formula  space group  system  functional  remark  isotropic HFCC of ²⁹Si [MHz]  ²⁹Si anisotropic hyperfine parameter b (with A∥ = a + 2b) [MHz]
4H-SiC  -  substitutional tantalum on the silicon site (Ta_Si), 4H polytype, charge -1, spin 1, on the quasi-cubic site of Si, about C3v symmetry, nucleus: Si with 4 C at 1.88 to 1.90 Å, 4.54 Å from the atom with the most spin, mean of 3 alike  r2SCAN on HSE06 geometries  the isotropic part lacks core polarization  -3.76  -0.10
HfSiO4  I4_1/amd  substitutional vanadium on the hafnium site, charge -2, spin 3/2, about C2v symmetry, nucleus: Si with 4 O at 1.60 to 1.64 Å, 3.73 Å from the atom with the most spin, mean of 2 alike  PBEsol on HSE06 geometries  the isotropic part lacks core polarization  -7.42  -0.48
diamond cubic Si  Fd-3m  Au on Si's site next to In on Si's site, charge 0, spin 1, about C3v symmetry, nucleus: Si with 4 Si at 2.35 to 2.36 Å, 5.72 Å from the atom with the most spin, mean of 3 alike  hybrid DFT (HSE06)  the ground state is unsure; the isotropic part lacks core polarization  -5.95  -1.53
α-quartz SiO2  P3221  Ga on Si's site next to Sn on Si's site, charge 0, spin 1/2, about C1 symmetry, nucleus: Si with 4 O at 1.59 to 1.62 Å, 3.34 Å from the atom with the most spin  r2SCAN on HSE06 geometries  the isotropic part lacks core polarization  1.72  -0.37
β-Si3N4  P6_3/m  substitutional technetium on the silicon site (Tc_Si), charge 0, spin 1/2, about Cs symmetry, nucleus: Si with 4 N at 1.72 to 1.73 Å, 5.32 Å from the atom with the most spin, mean of 2 alike  r2SCAN on HSE06 geometries  the isotropic part lacks core polarization  -2.93  -0.32
ferroelectric orthorhombic HfO2  -  substitutional silicon on the hafnium site adjacent to an oxygen vacancy defect (Si_Hf–v_O), charge -1, spin 1/2, on the O site with 3 Hf at a mean 2.10 Å, about C1 symmetry, nucleus: Si with 2 O at 1.74 to 1.75 Å, part of the defect and with the most spin  hybrid DFT (HSE06)  the electron may be partly the host's own; the isotropic part lacks core polarization  -696  -60.2
zinc blende Si0.5Ge0.5  -  substitutional cobalt on the silicon site (Co_Si), an ordered alloy, charge -2, spin 3/2, about Td symmetry, nucleus: Si with 4 Ge at 2.39 to 2.40 Å, 7.86 Å from the atom with the most spin, mean of 12 alike  PBEsol on HSE06 geometries  the isotropic part lacks core polarization  -2.77  -0.54